Simulation summary

a shorted FeCAP made of (001)-oriented Pca21 Hf$_{0.5}$Zr$_{0.5}$O$_2$ and W(110) electrodes (single-domain ordered alloy film of 8 cation planes at a biaxial strain of -2%, atomically sharp contacts to bcc tungsten strained to match it, polarization with respect to the cubic fluorite phase) was studied in PBEsol on r²SCAN+rVV10 geometries (remark: the same calculation in r2SCAN+rVV10 missed its lab check; includes any change in the interface's bonding), where its n-type SBH difference between polarization states (away from minus toward the electrode) equals -0.20 eV.

a shorted capacitor of wurtzite Al0.67Sc0.33N (0001) between Pt(111) electrodes (8 cation planes thick, ordered alloy with zigzag chains of the rarer cation, at +2% biaxial strain, fcc Pt strained to fit the film, abrupt single-domain model) was studied in RPBE on r²SCAN+rVV10 geometries (remark: the same calculation in r2SCAN+rVV10 missed its lab check; includes any change in the interface's bonding), where its n-type SBH difference between polarization states (away from minus toward the electrode) equals -0.10 eV.

a short-circuited metal-insulator-metal stack (metal: Ta(111), insulator: wurtzite Al$_{0.67}$Sc$_{0.33}$N(0001)) (8 cation planes thick, ordered alloy with zigzag chains of the rarer cation, bcc Ta strained to fit the film, single domain) was studied in LDA on r²SCAN+rVV10 geometries (remark: the same calculation in r2SCAN+rVV10 missed its lab check; the electrode is strained by up to 5.3%; an electrode reconstructed; an interface reacted; includes any change in the interface's bonding), where its n-type SBH difference between polarization states (away from minus toward the electrode) equals 0.45 eV.

a shorted capacitor of wurtzite AlN (0001) between NiO2-ended LaNiO3(001) electrodes (8 cation planes thick, cubic perovskite LaNiO3 strained to fit the film, single domain) was studied in spin-polarized r²SCAN+rVV10 on geometries relaxed without spin (remark: the same calculation in r2SCAN+rVV10 missed its lab check; an electrode reconstructed; an interface reacted; sensitive to spin; includes any change in the interface's bonding), where its n-type SBH difference between polarization states (away from minus toward the electrode) equals 0.15 eV.

Within r²SCAN+rVV10, a shorted FeCAP made of (001)-oriented Pca21 ZrO$_2$ and Ir(111) electrodes (thickness 8 cation planes, fcc-Ir strained in plane to the ferroelectric, atomically sharp interfaces, monodomain, polarization with respect to the cubic fluorite phase) (remark: this method missed its lab check; the electrode is strained by up to 6.2%; includes any change in the interface's bonding) is found to have an n-type SBH difference between polarization states (away from minus toward the electrode) of 0.30 eV, an electron barrier change ΔΦ$_n$ upon switching, scaled to the thick-film limit (polarization away from the electrode minus toward it) of 0.32 eV and a λ$_{eff}$ of the electrode/film interface of 0.026 Å.

a shorted FeCAP made of (001)-oriented Pca21 ZrO$_2$ and (111)-oriented, zirconium-terminated ZrN electrodes (8-cation-layer film, NaCl-type ZrN coherently strained to it, single domain, atomically abrupt interfaces, cubic fluorite as the polarization reference) was studied in PBEsol on r²SCAN+rVV10 geometries (remark: the same calculation in r2SCAN+rVV10 missed its lab check; the electrode is strained by up to 6.2%; a band edge is near the Fermi level in r2SCAN+rVV10, so carriers may spill into the film; includes any change in the interface's bonding), where its n-type SBH difference between polarization states (away from minus toward the electrode) equals 0.27 eV.

a shorted capacitor of polar (Pca21) Hf0.5Zr0.5O2 (001) between Mo(110) electrodes (8 cation planes thick, ordered alloy, bcc Mo strained to fit the film, single domain, polarization counted from cubic fluorite, with Si in place of all the outermost cations at its top interface, at the top electrode) was studied in PBEsol on r²SCAN+rVV10 geometries (remark: the same calculation in r2SCAN+rVV10 missed its lab check; an interface reacted; includes any change in the interface's bonding), where its n-type SBH difference between polarization states (away from minus toward the electrode) equals 0.59 eV.

a RuAl(001)/BaTiO$_3$(001)/RuAl(001) capacitor (P4mm film, Ru-terminated electrodes) under short-circuit boundary conditions (monodomain ferroelectric of 17 cation planes with BaO terminations, CsCl-type RuAl epitaxially strained to it, atomically sharp interfaces) was studied in TASK on r²SCAN+rVV10 geometries (remark: the same calculation in r2SCAN+rVV10 missed its lab check; the electrode is strained by up to 5.9%; carriers spilled into the film in r2SCAN+rVV10, so barriers and fields reflect a pinned band edge, not the interface; includes any change in the interface's bonding), where its n-type SBH difference between polarization states (away from minus toward the electrode) equals 0.23 eV.

a shorted capacitor of polar (Pca21) Hf0.5Zr0.5O2 (001) on W(110) and under Mo(110) (8 cation planes thick, ordered alloy, bcc W and bcc Mo strained to fit the film, abrupt single-domain model, polarization counted from cubic fluorite, at the bottom electrode) was studied in RPBE on r²SCAN+rVV10 geometries (remark: the same calculation in r2SCAN+rVV10 missed its lab check; sensitive to the k-mesh; includes any change in the interface's bonding), where its n-type SBH difference between polarization states (away from minus toward the electrode) equals -0.30 eV.

a shorted FeCAP made of (111)-oriented Pca21 Hf$_{0.5}$Zr$_{0.5}$O$_2$ and Ru(0001) electrodes (6 cation planes thick, ordered alloy, hcp Ru strained to fit the film, abrupt single-domain model, polarization counted from cubic fluorite, with 1/2 O removed and 1/2 N added for each outermost cation at its top interface, at the bottom electrode) was studied in PBEsol with a finer k-mesh on r²SCAN+rVV10 geometries (remark: the same calculation in r2SCAN+rVV10 missed its lab check; includes any change in the interface's bonding), where its n-type SBH difference between polarization states (away from minus toward the electrode) equals -0.23 eV.

a shorted FeCAP made of (001)-oriented Pca21 Hf$_{0.5}$Zr$_{0.5}$O$_2$ and (0001)-oriented, tungsten-terminated WN electrodes (8-cation-layer film, cation-ordered, WN electrodes (NiAs structure) strained to the film's lattice, monodomain, sharp interfaces, polarization referenced to the cubic fluorite phase) was studied in LDA on r²SCAN+rVV10 geometries (remark: the same calculation in r2SCAN+rVV10 missed its lab check; the electrode is strained by up to 7.2%; includes any change in the interface's bonding), where its n-type SBH difference between polarization states (away from minus toward the electrode) equals 0.06 eV.

a short-circuited metal-insulator-metal stack (metal: Al(111), insulator: wurtzite Al$_{0.67}$Sc$_{0.33}$N(0001)) (8 cation planes thick, ordered alloy with zigzag chains of the rarer cation, fcc Al strained to fit the film, abrupt single-domain model, with 2/3 N added for each outermost cation at its top interface, at the bottom electrode) was studied in LDA on r²SCAN+rVV10 geometries (remark: the same calculation in r2SCAN+rVV10 missed its lab check; an electrode reconstructed; includes any change in the interface's bonding), where its n-type SBH difference between polarization states (away from minus toward the electrode) equals -0.05 eV.

Within PBEsol with a finer k-mesh on r²SCAN+rVV10 geometries, a wurtzite-structured Al$_{0.67}$Sc$_{0.33}$N(0001) thin film with tungsten-terminated WN(0001) top and bottom electrodes shorted together (WN of NiAs structure type constrained to the film's in-plane cell, ordered alloy 8 cationic layers thick with minority cations along zigzag chains, one domain, sharp interfaces) (remark: the same calculation in r2SCAN+rVV10 missed its lab check; includes any change in the interface's bonding) is found to have an n-type SBH difference between polarization states (away from minus toward the electrode) of -0.83 eV.

a shorted capacitor of tetragonal (P4mm) PbTiO3 (001) between MoO2-ended SrMoO3(001) electrodes (17 cation planes thick, ending in PbO, cubic perovskite SrMoO3 strained to fit the film, abrupt single-domain model) was studied in TASK on r²SCAN+rVV10 geometries (remark: the same calculation in r2SCAN+rVV10 missed its lab check; sensitive to the k-mesh; carriers spilled into the film in r2SCAN+rVV10, so barriers and fields reflect a pinned band edge, not the interface; includes any change in the interface's bonding), where its n-type SBH difference between polarization states (away from minus toward the electrode) equals 0.99 eV.

Within TASK on r²SCAN+rVV10 geometries, ferroelectric t-BaTiO$_3$(001) (P4mm) between (001)-oriented iridium plates with no voltage across them (16 cation planes thick, ending in TiO2 below and BaO above, fcc Ir strained to fit the film, abrupt single-domain model, at the bottom electrode) (remark: the same calculation in r2SCAN+rVV10 missed its lab check; carriers spilled into the film in r2SCAN+rVV10, so barriers and fields reflect a pinned band edge, not the interface; includes any change in the interface's bonding) is found to have an n-type SBH difference between polarization states (away from minus toward the electrode) of 0.80 eV.

a shorted SrRuO$_3$(001)/BaTiO$_3$(001)/SrRuO$_3$(001) MFM stack (tetragonal P4mm ferroelectric, SrO electrode termination) (17-cation-layer film, TiO$_2$ termination, biaxial epitaxial strain of -2.2%, SrRuO$_3$ (cubic perovskite) strained to the film lattice, abrupt monodomain model) was studied in spin-polarized r²SCAN+rVV10 on geometries relaxed without spin (remark: the same calculation in r2SCAN+rVV10 missed its lab check; sensitive to spin; a band edge is near the Fermi level in r2SCAN+rVV10, so carriers may spill into the film; includes any change in the interface's bonding), where its n-type SBH difference between polarization states (away from minus toward the electrode) equals 1.11 eV.

Within r²SCAN+rVV10, a shorted FeCAP made of (001)-oriented Pca21 Hf$_{0.5}$Zr$_{0.5}$O$_2$ and (111)-oriented, titanium-terminated TiN electrodes (8 cation planes thick, ordered alloy, rock-salt TiN strained to fit the film, abrupt single-domain model, polarization counted from cubic fluorite, with 1/6 O added for each outermost cation at its top interface, at the top electrode) (remark: this method missed its lab check; sensitive to spin; includes any change in the interface's bonding) is found to have an n-type SBH difference between polarization states (away from minus toward the electrode) of -0.05 eV, an electron barrier change ΔΦ$_n$ upon switching, scaled to the thick-film limit (polarization away from the electrode minus toward it) of -0.05 eV and a λ$_{eff}$ of the electrode/film interface of -0.004 Å.

Within RPBE on r²SCAN+rVV10 geometries, a short-circuited metal-insulator-metal stack (metal: Mo(110), insulator: wurtzite Al$_{0.67}$Sc$_{0.33}$N(0001)) (8 cation planes thick, ordered alloy with zigzag chains of the rarer cation, bcc Mo strained to fit the film, abrupt single-domain model, with 2/3 N added for each outermost cation at its top interface, at the top electrode) (remark: the same calculation in r2SCAN+rVV10 missed its lab check; an electrode reconstructed; includes any change in the interface's bonding) is found to have an n-type SBH difference between polarization states (away from minus toward the electrode) of 0.13 eV.

Within spin-polarized r²SCAN+rVV10 on geometries relaxed without spin, ferroelectric t-KNbO$_3$(001) (P4mm) between (001)-oriented palladium plates with no voltage across them (17 cation planes thick, ending in NbO2, fcc Pd strained to fit the film, abrupt single-domain model) (remark: the same calculation in r2SCAN+rVV10 missed its lab check; sensitive to the k-mesh; carriers spilled into the film in r2SCAN+rVV10, so barriers and fields reflect a pinned band edge, not the interface; includes any change in the interface's bonding) is found to have an n-type SBH difference between polarization states (away from minus toward the electrode) of 0.33 eV.

Within PBEsol with a finer k-mesh on r²SCAN+rVV10 geometries, the NbN/GaN/NbN stack in short circuit ((0001)-oriented wurtzite film, N-terminated (111) electrodes) (8 cation layers thick, rock-salt NbN strained to match the film, abrupt interfaces, single domain) (remark: the same calculation in r2SCAN+rVV10 missed its lab check; includes any change in the interface's bonding) is found to have an n-type SBH difference between polarization states (away from minus toward the electrode) of 0.34 eV.

Within PBEsol with a finer k-mesh on r²SCAN+rVV10 geometries, ferroelectric t-PbTiO$_3$(001) (P4mm) between (001)-oriented platinum plates with no voltage across them (17 cation planes thick, ending in PbO, fcc Pt strained to fit the film, abrupt single-domain model, with Sr in place of all the outermost cations at its top interface, at the bottom electrode) (remark: the same calculation in r2SCAN+rVV10 missed its lab check; carriers spilled into the film in r2SCAN+rVV10, so barriers and fields reflect a pinned band edge, not the interface; includes any change in the interface's bonding) is found to have an n-type SBH difference between polarization states (away from minus toward the electrode) of 0.22 eV.

Within RPBE on r²SCAN+rVV10 geometries, a RhAl(001)/PbTiO$_3$(001)/RhAl(001) capacitor (P4mm film, Rh-terminated electrodes) under short-circuit boundary conditions (16 cation planes thick, ending in TiO2 below and PbO above, CsCl-type RhAl strained to fit the film, abrupt single-domain model, at the bottom electrode) (remark: the same calculation in r2SCAN+rVV10 missed its lab check; the electrode is strained by up to 7.8%; carriers spilled into the film in r2SCAN+rVV10, so barriers and fields reflect a pinned band edge, not the interface; includes any change in the interface's bonding) is found to have an n-type SBH difference between polarization states (away from minus toward the electrode) of 1.19 eV.

a wurtzite AlN (0001) film sandwiched between short-circuited SrO-terminated SrVO$_3$(001) electrodes (8 cation planes thick, cubic perovskite SrVO3 strained to fit the film, single domain) was studied in spin-polarized r²SCAN+rVV10 on geometries relaxed without spin (remark: the same calculation in r2SCAN+rVV10 missed its lab check; an electrode reconstructed; an interface reacted; sensitive to spin; a band edge is near the Fermi level in r2SCAN+rVV10, so carriers may spill into the film; includes any change in the interface's bonding), where its n-type SBH difference between polarization states (away from minus toward the electrode) equals 4.62 eV.

a shorted SrRuO$_3$(001)/PbTiO$_3$(001)/SrRuO$_3$(001) MFM stack (tetragonal P4mm ferroelectric, RuO$_2$ electrode termination) (PbO-terminated film of 21 cation planes, cubic perovskite SrRuO$_3$ electrodes coherently strained to the film, sharp interfaces, monodomain) was studied in TASK on r²SCAN+rVV10 geometries (remark: the same calculation in r2SCAN+rVV10 missed its lab check; carriers spilled into the film in r2SCAN+rVV10, so barriers and fields reflect a pinned band edge, not the interface; includes any change in the interface's bonding), where its n-type SBH difference between polarization states (away from minus toward the electrode) equals 1.60 eV.